Relaxed structures from a DFT study of these cases:
- bulk wurtzite Al0.86Sc0.14N; ordered alloy with zigzag chains of the rarer cation, stress-free
- bulk bcc Ta; stress-free
- a shorted capacitor of wurtzite Al0.86Sc0.14N (0001) between Ta(111) electrodes; 8 cation planes thick, ordered alloy with zigzag chains of the rarer cation, bcc Ta strained to fit the film, abrupt single-domain model

They can include metastable forms, forms that only their symmetry keeps from distorting, and reference structures, such as a clean host or a free molecule. Many lattices were held, and may come from another functional. Learned potentials proposed many of the starting structures, and made any amorphous part.

A periodic stack of film and electrode (48 Al, 56 N, 8 Sc and 27 Ta atoms), relaxed in r2SCAN+rVV10 with its third lattice vector free:
139
Lattice="8.3742 0 0 -4.2013 7.2682 0 -1.275 -2.448 28.7275" pbc="T T T"
N 1.914 0.358 0.039
Al 2.312 2.128 0.067
Al -1.118 6.241 0.064
N 1.787 5.182 1.695
N 5.307 1.036 1.843
N -0.606 3.065 1.831
N 4.822 4.176 1.821
N 2.428 2.331 1.915
N -1.011 6.048 1.915
N 8.201 -0.069 2.085
Sc 1.868 0.355 2.304
Al 7.087 1.397 2.44
Al 4.197 2.48 2.443
Al 1.145 3.538 2.437
Al -1.769 4.452 2.441
Al 3.517 5.425 2.436
Al 0.683 6.538 2.437
N 7.032 1.516 4.317
N 4.189 2.425 4.33
N 1.117 3.466 4.333
N -1.816 4.514 4.335
N 3.5 5.314 4.311
N 0.667 6.555 4.334
N 1.934 0.373 4.514
Sc -0.068 -0.033 4.802
Al 5.323 1.047 4.916
Al 2.407 2.157 4.9
Al -0.651 3.139 4.923
Al 4.794 4.109 4.92
Al -1.125 6.195 4.903
Al 1.757 5.133 4.951
N 5.316 1.045 6.815
N 2.435 2.264 6.794
N -0.613 3.08 6.817
N 4.822 4.167 6.816
N 1.777 5.175 6.831
N -1.07 6.095 6.795
N -0.15 -0.04 6.976
Sc 1.854 0.358 7.314
Al -1.289 1.409 7.399
Al 4.198 2.472 7.394
Al 1.156 3.487 7.4
Al -1.772 4.468 7.394
Al 3.546 5.452 7.409
Al 0.639 6.56 7.4
N 4.842 -0.701 9.301
N -1.349 1.511 9.282
N 4.182 2.436 9.286
N 1.127 3.444 9.301
N -1.805 4.521 9.291
N 3.519 5.344 9.294
N 1.931 0.376 9.499
Sc -0.089 -0.017 9.812
Al 5.311 1.057 9.882
Al 2.422 2.174 9.882
Al -0.651 3.136 9.885
Al 4.804 4.116 9.882
Al 1.754 5.137 9.889
Al -1.122 6.18 9.883
N 5.308 1.056 11.79
N 2.458 2.295 11.764
N -0.616 3.075 11.789
N 4.838 4.165 11.787
N 1.775 5.178 11.785
N -1.057 6.068 11.763
N -0.172 -0.031 11.965
Sc 1.87 0.363 12.177
Al 4.843 -0.703 12.362
Al -1.304 1.421 12.394
Al 4.208 2.484 12.399
Al 1.153 3.489 12.361
Al -1.767 4.46 12.392
Al 3.548 5.441 12.361
N 1.977 0.385 14.242
N 3.534 5.332 14.243
N 4.848 -0.695 14.265
N -1.356 1.523 14.297
N 4.202 2.446 14.316
N 1.126 3.436 14.266
N -1.801 4.514 14.316
Sc 0 -0.01 14.662
Al 3.053 -1.029 14.805
Al 2.404 2.111 14.804
Al 1.766 5.139 14.808
Al 5.312 1.039 14.893
Al -0.627 3.132 14.899
Al -3.577 4.14 14.905
N 3.046 -1.099 16.661
N -0.071 0.003 16.716
N 2.413 2.163 16.66
N 1.776 5.185 16.683
N 5.281 1.023 16.866
N -0.57 3.057 16.873
N -3.568 4.229 16.893
Al -1.257 1.291 17.296
Al 4.1 2.502 17.332
Al -1.694 4.539 17.34
Al 4.74 -0.862 17.357
Al 1.346 3.501 17.353
Al 3.452 5.661 17.35
Sc 1.814 0.351 17.575
Ta 5.045 0.864 19.329
Ta -0.308 2.876 19.312
Ta -3.578 4.557 19.342
Ta -0.795 0.111 20.021
Ta 2.971 2.666 20.073
Ta -1.003 5.372 20.098
Ta 1.796 5.165 20.794
Ta 1.768 0.309 20.994
Ta -2.418 2.763 21.07
Ta 4.589 0.3 21.908
Ta 0.41 2.757 21.878
Ta -3.819 5.175 22.028
Ta -0.987 0.3 22.88
Ta 3.176 2.739 22.872
Ta -1.01 5.205 22.91
Ta 1.815 5.109 23.594
Ta 1.717 0.346 23.706
Ta -2.363 2.826 23.684
Ta 0.392 2.759 24.48
Ta 4.576 0.359 24.57
Ta 0.357 -2.067 24.868
Ta -0.627 0.572 25.844
Ta 2.765 2.893 25.814
Ta -0.925 4.677 25.883
Ta 5.917 -1.402 26.171
Ta 2.41 -0.062 26.23
Ta -2.952 2.455 26.21
N 2.267 2.848 27.849
N -0.178 0.926 27.938
N -0.703 4.136 27.951
N 5.765 -1.015 28.148
N 2.83 -0.039 28.202
N -3.071 2.099 28.196
Al 0.464 2.673 28.457
Al 4.01 -1.424 28.683
Al -1.927 0.65 28.674
Al 3.506 1.661 28.658
Sc 2.909 4.71 28.66
